DFT results

## ordered GaP0.25As0.5Sb0.25 [#115]
DFT-LDA results
E_f: -0.3 eV atom⁻¹